With r2SCAN+rVV10//rev-vdW-DF2, we obtain for H2 adsorbed on Ru(0001) precovered with 1.3 (EtCp) per nm² (1.59 nm² cell) (remark: the same calculation in rev-vdW-DF2 missed its lab check on clean surfaces; an adsorbed state may be short-lived; it may split as it lands; the clean surface's cell may differ in width) a change in adsorption energy relative to the clean surface (positive = weaker binding) of 0.03 eV. Calculations on MoCl5 adsorbed on the Mo(110) surface precovered with 10.7 × 10^14 O atoms/cm² (1.12 nm² cell) with rev-vdW-DF2 (remark: this method missed its lab check on clean surfaces; the layer rearranges into a higher form than its reference, and a lower one may exist; it may split as it lands; an adsorbed state may be short-lived; the layer has a lower arrangement that the search missed) yield a change in adsorption energy relative to the clean surface (positive = weaker binding) of 3.61 eV. With RPBE//rev-vdW-DF2, we obtain for the NH3 adsorbate on Rh(111) precovered with acetylacetonate (acac) at an areal density of 1.9 nm⁻² (1.57 nm² cell, acac: acetylacetonate) (remark: the same calculation in rev-vdW-DF2 missed its lab check on clean surfaces; the clean surface's cell may differ in width) a change in adsorption energy relative to the clean surface (positive = weaker binding) of 0.04 eV.